## baddeleyite-type hafnia, S atom occupying an O lattice site paired with a S atom occupying an O lattice site, charge +1, spin 1/2, on the O site with 3 Hf at a mean 2.08 Å and the O site with 3 Hf at a mean 2.08 Å, about C1 symmetry, nucleus: O with 4 Hf at 2.08 to 2.27 Å, 6.97 Å from the atom with the most spin
DD-PBE0 on HSE06 geometries results
remark: this charge is never the stable one
isotropic ¹⁷O hyperfine coupling a: -6.19 MHz
axial ¹⁷O hyperfine coupling b (A∥ = a + 2b): -1.54 MHz
quadrupole coupling eQVzz/h of ¹⁷O: 0.83 MHz
net spin on the atom (in its Voronoi cell): 0.009 electrons

## zinc oxide, Cu atom occupying a Zn lattice site paired with a Ga atom occupying a Zn lattice site, charge +1, spin 1/2, about C1 symmetry, nucleus: O with 1 Ga at 1.84 Å, 2 Zn at 2.01 Å and 1 Cu at 2.20 Å, 2.2 Å from the atom with the most spin
PBEsol on HSE06 geometries results
isotropic ¹⁷O hyperfine coupling a: 3.96 MHz
axial ¹⁷O hyperfine coupling b (A∥ = a + 2b): 0.82 MHz
quadrupole coupling eQVzz/h of ¹⁷O: -2.54 MHz
net spin on the atom (in its Voronoi cell): 0.004 electrons

## monoclinic zirconium dioxide in P2<sub>1</sub>/c, No. 14, Se atom occupying an O lattice site, charge +1, spin 1/2, on the O site with 3 Zr at a mean 2.09 Å, about C1 symmetry, nucleus: O with 3 Zr at 2.09 to 2.18 Å, 3.04 Å from the atom with the most spin
r2SCAN on HSE06 geometries results
remark: this charge is never the stable one; in a test radical the isotropic part was over 25% off the all-electron value
isotropic ¹⁷O hyperfine coupling a: -8.17 MHz
axial ¹⁷O hyperfine coupling b (A∥ = a + 2b): -4.07 MHz

## HfZrO4 in Pc, Ti on Hf's site next to interstitial H, polar orthorhombic phase, Hf and Zr in alternate (001) planes, charge 0, spin 1/2, about C1 symmetry, nucleus: O with 1 Ti at 2.08 Å, 2 Zr at 2.13 to 2.24 Å and 1 Hf at 2.21 Å, 2.08 Å from the atom with the most spin
DFT-HSE06 results
isotropic ¹⁷O hyperfine coupling a: 2.74 MHz
axial ¹⁷O hyperfine coupling b (A∥ = a + 2b): -2.31 MHz
quadrupole coupling eQVzz/h of ¹⁷O: -0.90 MHz
field-gradient asymmetry η: 0.24
net spin on the atom (in its Voronoi cell): 0.017 electrons
net p spin on the atom (in its PAW sphere): 0.002 electrons

## alpha-aluminum oxide in R-3c, No. 167, Ge atom occupying an Al lattice site paired with a Zr atom occupying an Al lattice site, charge +1, spin 1/2, about C3 symmetry, nucleus: O with 2 Al at 1.82 to 1.83 Å and 1 Zr at 2.08 Å, 2.34 Å from the atom with the most spin, mean of 3 alike
PBEsol on HSE06 geometries results
remark: this charge is never the stable one
isotropic ¹⁷O hyperfine coupling a: -59.8 MHz
axial ¹⁷O hyperfine coupling b (A∥ = a + 2b): -18.9 MHz
net spin on the atom (in its Voronoi cell): 0.121 electrons

## monoclinic gallium(III) oxide, C atom occupying an O lattice site paired with Li at an interstitial site, charge 0, spin 1/2, on the O site with 4 Ga at a mean 2.01 Å, about C1 symmetry, nucleus: O with 4 Ga at 1.87 to 2.12 Å, 3.09 Å from the atom with the most spin
PBEsol on HSE06 geometries results
remark: this charge is never the stable one
isotropic ¹⁷O hyperfine coupling a: -16.0 MHz
axial ¹⁷O hyperfine coupling b (A∥ = a + 2b): -7.24 MHz
quadrupole coupling eQVzz/h of ¹⁷O: -2.31 MHz
net spin on the atom (in its Voronoi cell): 0.046 electrons

## zircon-type hafnium silicate, P atom occupying a Si lattice site paired with a P atom occupying a Si lattice site, charge +1, spin 1/2, about C1 symmetry, nucleus: O with 1 P at 1.60 Å and 2 Hf at 2.23 to 2.29 Å, 1.6 Å from the atom with the most spin
DFT-HSE06 results
remark: this charge is never the stable one
isotropic ¹⁷O hyperfine coupling a: -20.6 MHz
axial ¹⁷O hyperfine coupling b (A∥ = a + 2b): -4.59 MHz
quadrupole coupling eQVzz/h of ¹⁷O: -5.92 MHz
field-gradient asymmetry η: 0.42
net spin on the atom (in its Voronoi cell): 0.028 electrons
net s spin on the atom (in its PAW sphere): 0.002 electrons

## magnesium oxide, N atom occupying an O lattice site paired with a Na atom occupying a Mg lattice site, charge +3, spin 1/2, about C1 symmetry, nucleus: O with 6 Mg at 1.88 to 2.21 Å, 3.13 Å from the atom with the most spin
PBEsol on HSE06 geometries results
isotropic ¹⁷O hyperfine coupling a: -1.37 MHz
axial ¹⁷O hyperfine coupling b (A∥ = a + 2b): -1.55 MHz
quadrupole coupling eQVzz/h of ¹⁷O: 0.70 MHz
net spin on the atom (in its Voronoi cell): 0.008 electrons

## cubic yttria in Ia-3, No. 206, Sb atom occupying an Y lattice site, charge -3, spin 1/2, on the Y site with 6 O at a mean 2.28 Å, about C2 symmetry, nucleus: O with 4 Y at 2.19 to 2.33 Å, 3.73 Å from the atom with the most spin, mean of 2 alike
r2SCAN on HSE06 geometries results
remark: this charge is never the stable one; in a test radical the isotropic part was over 25% off the all-electron value
isotropic ¹⁷O hyperfine coupling a: -17.6 MHz
axial ¹⁷O hyperfine coupling b (A∥ = a + 2b): -4.53 MHz

## anatase (titanium dioxide), Al atom occupying a Ti lattice site paired with an Y atom occupying a Ti lattice site, charge -1, spin 1/2, about Cs symmetry, nucleus: O with 3 Ti at 1.92 to 2.00 Å, 2.69 Å from the atom with the most spin, mean of 2 alike
DFT-HSE06 results
remark: this charge is never the stable one
isotropic ¹⁷O hyperfine coupling a: -8.89 MHz
axial ¹⁷O hyperfine coupling b (A∥ = a + 2b): -5.79 MHz
net spin on the atom (in its Voronoi cell): 0.032 electrons
net s spin on the atom (in its PAW sphere): 0.001 electrons
net p spin on the atom (in its PAW sphere): 0.029 electrons

## rutile germania in P4<sub>2</sub>/mnm, No. 136, Sb atom occupying a Ge lattice site paired with a vacant Ge site, charge -2, spin 1/2, about C1 symmetry, nucleus: O with 3 Ge at 1.88 to 1.93 Å, 2.47 Å from the atom with the most spin
DFT-HSE06 results
isotropic ¹⁷O hyperfine coupling a: -16.7 MHz
axial ¹⁷O hyperfine coupling b (A∥ = a + 2b): -13.5 MHz
quadrupole coupling eQVzz/h of ¹⁷O: 7.03 MHz
field-gradient asymmetry η: 0.08
net spin on the atom (in its Voronoi cell): 0.071 electrons
net s spin on the atom (in its PAW sphere): 0.003 electrons